First-principles data

[PBEsol on HSE06 geometries] HfSiO4 (space group I41/amd), complex of a substitutional N impurity at the O site and an O vacancy, charge +2, spin 1/2, about Cs symmetry, nucleus: O with 1 Si at 1.63 Å and 2 Hf at 2.09 to 2.35 Å, 2.91 Å from the atom with the most spin, mean of 2 alike: isotropic ¹⁷O hyperfine coupling a = -4.41 MHz, axial ¹⁷O hyperfine coupling b (A∥ = a + 2b) = -3.38 MHz, quadrupole coupling eQVzz/h of ¹⁷O = -2.52 MHz, net spin on the atom (in its Voronoi cell) = 0.020 electrons
[DD-PBE0 on HSE06 geometries] α-Al2O3 (space group R-3c), C on Al's site, charge 0, spin 1/2, about C3 symmetry, nucleus: O with 4 Al at 1.85 to 2.00 Å, 3.86 Å from the atom with the most spin, mean of 3 alike: isotropic ¹⁷O hyperfine coupling a = -6.25 MHz, axial ¹⁷O hyperfine coupling b (A∥ = a + 2b) = -0.75 MHz, quadrupole coupling eQVzz/h of ¹⁷O = 2.64 MHz, net spin on the atom (in its Voronoi cell) = 0.004 electrons
[DD-PBE0 on HSE06 geometries] hexagonal La2O3 (space group P-3m1), C on O's site, charge -1, spin 1/2, on the O site with 6 La at a mean 2.73 Å, about D3d symmetry, nucleus: O with 4 La at 2.35 to 2.43 Å, 5.07 Å from the atom with the most spin, mean of 6 alike: isotropic ¹⁷O hyperfine coupling a = -3.00 MHz, axial ¹⁷O hyperfine coupling b (A∥ = a + 2b) = -0.90 MHz, quadrupole coupling eQVzz/h of ¹⁷O = -0.51 MHz, net spin on the atom (in its Voronoi cell) = 0.005 electrons
[DD-PBE0 on HSE06 geometries] InGaZnO4 (space group P2/m), complex of a substitutional W impurity at the In site and an In vacancy, Ga and Zn ordered in rows, charge +1, spin 1/2, on the In site with 6 O at a mean 2.19 Å and the In site with 6 O at a mean 2.19 Å, about C1 symmetry, nucleus: O with 1 Zn at 2.02 Å and 2 In at 2.22 to 2.23 Å, with the most spin: isotropic ¹⁷O hyperfine coupling a = -50.3 MHz, axial ¹⁷O hyperfine coupling b (A∥ = a + 2b) = -133 MHz, quadrupole coupling eQVzz/h of ¹⁷O = -14.7 MHz, net spin on the atom (in its Voronoi cell) = 0.930 electrons
[PBEsol on HSE06 geometries] alpha-quartz SiO2 (space group P3221), complex of a substitutional C impurity at the Si site and a substitutional F impurity at the O site, charge 0, spin 1/2, about C1 symmetry, nucleus: O with 1 C at 1.37 Å and 1 Si at 1.64 Å, 1.37 Å from the atom with the most spin: isotropic ¹⁷O hyperfine coupling a = -6.49 MHz, axial ¹⁷O hyperfine coupling b (A∥ = a + 2b) = -16.9 MHz, quadrupole coupling eQVzz/h of ¹⁷O = -8.79 MHz, net spin on the atom (in its Voronoi cell) = 0.096 electrons
[HSE06 hybrid DFT] m-HfO2, Cu at an interstitial site, charge +2, spin 1/2, about Ci symmetry, nucleus: O with 1 Cu at 1.91 Å and 3 Hf at 2.15 to 2.21 Å, 1.91 Å from the atom with the most spin, mean of 2 alike: isotropic ¹⁷O hyperfine coupling a = -40.0 MHz, axial ¹⁷O hyperfine coupling b (A∥ = a + 2b) = -16.3 MHz, quadrupole coupling eQVzz/h of ¹⁷O = -3.27 MHz, field-gradient asymmetry η = 0.88, net spin on the atom (in its Voronoi cell) = 0.090 electrons, net s spin on the atom (in its PAW sphere) = 0.005 electrons
[r2SCAN on HSE06 geometries] rutile TiO2 (space group P42/mnm), Cu on Ti's site, charge -2, spin 1/2, about C2h symmetry, nucleus: O with 2 Ti at 1.85 to 1.94 Å and 1 Cu at 1.97 Å, 1.97 Å from the atom with the most spin, mean of 2 alike (remark: in a test radical the isotropic part was over 25% off the all-electron value): isotropic ¹⁷O hyperfine coupling a = -44.4 MHz, axial ¹⁷O hyperfine coupling b (A∥ = a + 2b) = -14.4 MHz
[r2SCAN on HSE06 geometries] ZnO, substitutional As impurity at the Zn site, charge +2, spin 1/2, about C3v symmetry, nucleus: O with 1 As at 1.86 Å and 3 Zn at 2.09 to 2.14 Å, 1.86 Å from the atom with the most spin, mean of 3 alike (remark: this charge is never the stable one; in a test radical the isotropic part was over 25% off the all-electron value): isotropic ¹⁷O hyperfine coupling a = -159 MHz, axial ¹⁷O hyperfine coupling b (A∥ = a + 2b) = -25.2 MHz
[r2SCAN on HSE06 geometries] sinoite (Si2N2O), complex of antisite O on the N sublattice and H at an interstitial site, charge -1, spin 1/2, about C1 symmetry, nucleus: O with 2 Si at 1.63 Å, part of the defect, 3.88 Å from the atom with the most spin (remark: this charge is never the stable one; in a test radical the isotropic part was over 25% off the all-electron value): isotropic ¹⁷O hyperfine coupling a = -2.56 MHz, axial ¹⁷O hyperfine coupling b (A∥ = a + 2b) = -0.34 MHz
[HSE06 hybrid DFT] monoclinic ZrO2, substitutional As impurity at the O site, charge 0, spin 1/2, on the O site with 3 Zr at a mean 2.09 Å, about C1 symmetry, nucleus: O with 4 Zr at 2.14 to 2.36 Å, 3.02 Å from the atom with the most spin (remark: this charge is never the stable one): isotropic ¹⁷O hyperfine coupling a = -14.8 MHz, axial ¹⁷O hyperfine coupling b (A∥ = a + 2b) = -3.20 MHz, quadrupole coupling eQVzz/h of ¹⁷O = -0.95 MHz, field-gradient asymmetry η = 0.60, net spin on the atom (in its Voronoi cell) = 0.026 electrons, net s spin on the atom (in its PAW sphere) = 0.002 electrons
[r2SCAN on HSE06 geometries] rutile SnO2 (space group P42/mnm), substitutional Al impurity at the Sn site, charge 0, spin 1/2, about C2v symmetry, nucleus: O with 1 Al at 2.12 Å and 2 Sn at 2.21 Å, with the most spin (remark: in a test radical the isotropic part was over 25% off the all-electron value): isotropic ¹⁷O hyperfine coupling a = -79.3 MHz, axial ¹⁷O hyperfine coupling b (A∥ = a + 2b) = -100 MHz
[HSE06 hybrid DFT] HfZrO4 (space group Pc), complex of a substitutional F impurity at the O site and H at an interstitial site, polar orthorhombic phase, Hf and Zr in alternate (001) planes, charge +1, spin 1/2, on the O site with 1 Hf and 2 Zr at a mean 2.11 Å, about C1 symmetry, nucleus: O with 2 Zr at 2.02 to 2.22 Å and 1 Hf at 2.08 Å, 2.22 Å from the atom with the most spin (remark: this charge is never the stable one): isotropic ¹⁷O hyperfine coupling a = -5.31 MHz, axial ¹⁷O hyperfine coupling b (A∥ = a + 2b) = -3.86 MHz, quadrupole coupling eQVzz/h of ¹⁷O = 1.58 MHz, field-gradient asymmetry η = 0.52, net spin on the atom (in its Voronoi cell) = 0.057 electrons, net s spin on the atom (in its PAW sphere) = 0.001 electrons
[DD-PBE0 on HSE06 geometries] bixbyite In2O3 (space group Ia-3), Cu on In's site, charge -1, spin 1/2, on the In site with 6 O at a mean 2.19 Å, about C2 symmetry, nucleus: O with 1 Cu at 1.99 Å and 3 In at 2.18 to 2.21 Å, 1.99 Å from the atom with the most spin, mean of 2 alike: isotropic ¹⁷O hyperfine coupling a = -44.8 MHz, axial ¹⁷O hyperfine coupling b (A∥ = a + 2b) = -12.1 MHz, quadrupole coupling eQVzz/h of ¹⁷O = 1.72 MHz, net spin on the atom (in its Voronoi cell) = 0.068 electrons
[PBEsol on HSE06 geometries] hexagonal GeO2, Ge vacancy, charge -3, spin 1/2, about C1 symmetry, nucleus: O with 2 Ge at 1.74 to 1.75 Å, 2.95 Å from the atom with the most spin (remark: this charge is never the stable one; another electronic state than HSE06's): isotropic ¹⁷O hyperfine coupling a = 1.28 MHz, axial ¹⁷O hyperfine coupling b (A∥ = a + 2b) = -0.50 MHz, quadrupole coupling eQVzz/h of ¹⁷O = -7.40 MHz, net spin on the atom (in its Voronoi cell) = 0.000 electrons
[HSE06 hybrid DFT] 4H-SiC, complex of a Si vacancy and O at an interstitial site, 4H polytype, charge +1, spin 1/2, on the hexagonal site of Si, about Cs symmetry, nucleus: O with 3 C at 1.65 to 1.66 Å, part of the defect, 2.6 Å from the atom with the most spin (remark: a lower, rearranged state exists): isotropic ¹⁷O hyperfine coupling a = -79.2 MHz, axial ¹⁷O hyperfine coupling b (A∥ = a + 2b) = -3.77 MHz, quadrupole coupling eQVzz/h of ¹⁷O = 14.8 MHz, field-gradient asymmetry η = 0.00, net spin on the atom (in its Voronoi cell) = 0.042 electrons, net s spin on the atom (in its PAW sphere) = 0.008 electrons
[PBEsol on HSE06 geometries] beta-Ga2O3 (space group C2/m), Ni on Ga's site, charge 0, spin 1/2, on the Ga site with 6 O at a mean 2.00 Å, about C1 symmetry, nucleus: O with 3 Ga at 1.88 to 2.13 Å and 1 Ni at 1.89 Å, 1.89 Å from the atom with the most spin: isotropic ¹⁷O hyperfine coupling a = -8.34 MHz, axial ¹⁷O hyperfine coupling b (A∥ = a + 2b) = -0.45 MHz, net spin on the atom (in its Voronoi cell) = -0.006 electrons